Calculated properties

r²SCAN+rVV10 predicts that CoCp2 adsorbed on α-cristobalite SiO2(101) with 4.9 single silanols per nm² (associative (non-dissociative) adsorption at 0.61 nm⁻²) has a closest nonbonded contact between adsorbate Co and surface H of 2.72 Å, a maximum adsorption-induced Co–C bond length change of 0.090 Å and a largest Δr(C–C) upon adsorption of -0.038 Å.

r²SCAN+rVV10 predicts that CoCp2 adsorbed on Si0.5Ge0.5(100)-(2×1), with one H on each dimer atom (associative (non-dissociative) adsorption at 0.82 nm⁻²) (remark: the gap nearly closes, so it's sensitive to the cell and method; one random arrangement of the alloy) has a closest nonbonded contact between adsorbate Co and surface H of 3.29 Å, a maximum adsorption-induced Co–C bond length change of 0.061 Å and a largest Δr(C–C) upon adsorption of -0.032 Å.

r²SCAN+rVV10 predicts that dicobalt hexacarbonyl tert-butylacetylene adsorbed on amorphous Al2O3 with 7.2 OH per nm² (coverage 0.45 per nm², intact) (remark: one small patch, and a learned potential made the glass; the surface is metastable, as it has a lower form) has a closest nonbonded contact between adsorbate Co and surface H of 2.66 Å, a maximum adsorption-induced Co–C bond length change of 0.017 Å and a largest Δr(Co–Co) upon adsorption of 0.012 Å.